Computed values

r²SCAN+rVV10 gives a gain peak (mostly the C-H stretch of CH2 bonded to C and N) in the infrared difference spectrum (after less before, reacting groups only, field normal to the surface, 20 cm-1 line width) of the step O-H* + SiMe3(NC4H8) → O-SiMe2(NC4H8)* + CH4 on α-cristobalite SiO2(101) surface with 4.9 single silanol groups per nm² (1.6 nm² cell) (remark: such values missed their lab check in r2SCAN+rVV10; the product may have lower forms) a harmonic frequency ω of 2955 cm-1.
rev-vdW-DF2 gives the band of the Ge-S stretch of SH bonded to Ge (2 modes per cell) at the reacting site after the step S-H* + Hf(NMe2)4 → S-Hf(NMe2)3* + HNMe2 on (SH + H)/Ge(100)-(2×1) with one pair on every dimer and all pairs oriented alike along the row (1.3 nm² cell) (remark: the product may have lower forms) an intensity-weighted harmonic frequency ΣI_iω_i/ΣI_i of 350 cm-1.
rev-vdW-DF2 predicts that the band of the C-H stretch of CH3 bonded to N (the lower in wavenumber of 2 such; 2 modes per cell) at the reacting site before the step NMe2* + H* → HNMe2 (earlier: HNMe2 dissociates at a bond to H) on pristine Mo(110) (1.1 nm² cell) (remark: such values missed their lab check in r2SCAN+rVV10) has an intensity-weighted harmonic frequency ΣI_iω_i/ΣI_i of 2784 cm-1.
r²SCAN+rVV10 gives the band of the N-H stretch of weakly hydrogen-bonded NH bonded to two Si (3 modes per cell) at the reacting site after the step N-H* + HfCl4 → N-HfCl3* + HCl on β-Si3N4(10-10) with 4.5 NH2/nm² and 4.5 NH/nm² (1.3 nm² cell) (remark: such values missed their lab check in r2SCAN+rVV10; the product may have lower forms) an intensity-weighted harmonic frequency ΣI_iω_i/ΣI_i of 3488 cm-1 and a harmonic frequency of the deuterated isotopologue (D replacing H) of 2550 cm-1.
GGA-PBEsol predicts that the band of the torsion of CH3 bonded to N (mixed with the skeletal bend at N bonded to two C and Hf; the 2nd highest in wavenumber of 3 such; one mode per cell) at the reacting site after the step SiMe2(NMe2)2 → SiMe2(NMe2)* + NMe2* on clean monoclinic HfO2(-111) surface (1.3 nm² cell) (remark: such values missed their lab check in r2SCAN+rVV10; the product may have lower forms) has a harmonic frequency ω of 319 cm-1.
r²SCAN predicts that the Al-Al pair (Al_La–Al_La) in A-lanthanum oxide (charge 0, Ci but nearly C2h symmetry, local vibrational mode: the 3rd highest of 7) (remark: its lab check passed, but had no case like this) has a harmonic frequency ω of 715 cm-1.
HSE06 at r²SCAN's lattice gives C on Al's site next to C on Al's site in alpha-Al2O3 [R-3c] (charge -2, Ci symmetry, local vibrational mode: the 3rd highest of 5, shared by the defect's C and C) (remark: its lab check passed, but had no case like this) a harmonic frequency ω of 1395 cm-1.
RPBE predicts that the Se-O pair (Se_S–O_S) in 2H-molybdenum disulfide (2H polytype, at the measured lattice, charge 0, C1 symmetry, local vibrational mode: the highest of 4) has a harmonic frequency ω of 533 cm-1.
GGA-PBEsol predicts that the band of the twist of CH2 bonded to N and Ru (mixed with the rock of CH2 bonded to N and Ru; rock of CH3 bonded to N; one mode per cell) at the reacting site after the step NMe2* → MeN=CH2* + H* (earlier: NMe2 is adsorbed alone) on pristine Ru(0001) (1.0 nm² cell) (remark: such values missed their lab check in r2SCAN+rVV10; the product may have lower forms) has a harmonic frequency ω of 1103 cm-1.
GGA-PBEsol gives the band of the antisymmetric Hf-Cl stretch of Cl bonded to Hf and In (one mode per cell) at the reacting site after the step HfCl4 → HfCl3* + Cl* on bare InP(110) (1.5 nm² cell) (remark: the product may have lower forms) a harmonic frequency ω of 354 cm-1.
r²SCAN+rVV10 predicts that a gain peak (mostly the C-C stretch of CH bonded to two C and Pt) in the infrared difference spectrum (after less before, reacting groups only, field normal to the surface, 20 cm-1 line width) of the step Pt(MeCp)Me3 → C9H15Pt* + H* (Pt(MeCp)Me3 dissociates at a C-H bond of the ring's methyl) on bare Ir(111) (1.0 nm² cell) (remark: such values missed their lab check in r2SCAN+rVV10; the product may have lower forms) has a harmonic frequency ω of 1392 cm-1.
r²SCAN+rVV10 predicts that the band of the symmetric Mo-O stretch of O bonded to In and Mo (one mode per cell) at the reacting site after the step MoO2Cl2 → MoO2Cl* + Cl* on bare bixbyite In2O3(111) (1.8 nm² cell) (remark: such values missed their lab check in r2SCAN+rVV10; other bonds also changed, which the equation doesn't show; noisy force constants; the product may have lower forms) has a harmonic frequency ω of 944 cm-1.
HSE06 at r²SCAN's lattice predicts that the Te-C pair (Te_As–C_As) in zinc-blende aluminum arsenide (charge 0, Cs symmetry, local vibrational mode: the 2nd highest of 13 found about its light atoms) (remark: further local modes may be missing) has a vibrational wavenumber in the harmonic approximation using a cell with 64 sites and a single k point of 625 cm-1.
HSE06 at r²SCAN's lattice predicts that the S-O pair (S_N–O_N) in wurtzite aluminum nitride (charge 0, C1 symmetry, local vibrational mode: the only one, in a phonon gap) (remark: its lab check passed, but had no case like this) has a harmonic frequency ω of 604 cm-1.
rev-vdW-DF2 gives the band of the rock of GeH3 bonded to Ge (2 modes per cell) at the reacting site after the step Ge2H6(g) → Ge2H5* + H* (at the two atoms of one dimer (bare Ge and bare Ge)) on Si(001)-(2×1):H surface (termination intact outside the sites involved) (2.4 nm² cell) (remark: the product may have lower forms) an intensity-weighted harmonic frequency ΣI_iω_i/ΣI_i of 441 cm-1.
PBEsol at r²SCAN's lattice predicts that the Cu-Al pair (Cu_Zn–Al_Zn) in wurtzite zinc oxide [P6_3mc] (charge 0, C1 symmetry, local vibrational mode: the 3rd highest of 7) (remark: its lab check passed, but had no case like this; the structure may be metastable in r2SCAN) has a harmonic frequency ω of 648 cm-1.
HSE06 at r²SCAN's lattice predicts that the H-N pair (H_i–N_O) in C-type yttrium oxide (charge 0, C1 symmetry, local vibrational mode: the 3rd highest of 3, a bend or wag of H across its bond to N) has a harmonic frequency ω of 729 cm-1.
rev-vdW-DF2 gives the band of the bend of OH bonded to Hf and Si (the higher in wavenumber of 2 such; one mode per cell) at the reacting site after the step O-H* + Hf(NMe2)4 → O-Hf(NMe2)3* + HNMe2 on 4H-SiC(0001) slab with one OH adsorbed on every first-layer Si atom (1.0 nm² cell) (remark: an idealized termination; the product may have lower forms) a harmonic frequency ω of 1147 cm-1.
r²SCAN predicts that the H-vacancy pair (H_i–V_Zr) in zircon (ZrSiO4) (charge -1, C1 symmetry, local vibrational mode: the 3rd highest of 3, in a phonon gap) (remark: its lab check passed, but had no case like this; may lie within the host's longitudinal optical band) has a harmonic frequency ω of 715 cm-1 and an ω_harm (¹⁶O→¹⁸O at defect O) of 707 cm-1.
PBEsol at r²SCAN's lattice gives Cl on O's site next to Si on Zr's site in monoclinic ZrO2 [P21/c] (charge -1, at a 3-fold site of O, C1 symmetry, local vibrational mode: the only one, mainly a stretch of O-Si) (remark: its lab check passed, but had no case like this; may lie within the host's longitudinal optical band) a harmonic frequency ω of 791 cm-1.